DFT results

bare GaAs(110), surface As atom (bonded to 3 Ga, and to Ti of the adsorbate; 0.2 Å below the adsorbate-free surface's top heavy atom) beside the adsorbed product of the step Ti(NMe2)4 → Ti(NMe2)3* + NMe2*, coverage 0.74 per nm² by HSE06 ΔSCF on r²SCAN+rVV10 geometries (remark: its lab check passed, but had no case like this; the product may have lower forms) -> binding energy offset of the arsenic 3d5/2 photoemission peak from the substrate's own peak 0.05 eV